Simulation summary

[RPBE ΔSCF on r²SCAN+rVV10 geometries] bare (111)-oriented rhodium surface, Nb atom (in Cl4Nb; bonded to 4 Cl, and to 3 Rh of the surface) of reacted NbCl5 (split into Cl4Nb (on Rh) and Cl (on Rh)), surface coverage 1.01 nm⁻² (remark: not checked against measurements; other products may be lower; less sure for a transition metal in a compound): core-level Nb 3d5/2 binding-energy shift (relative to Nb bonded to 5 Cl in gaseous NbCl5, after adding the adsorbate-free surface's work function) = -4.72 eV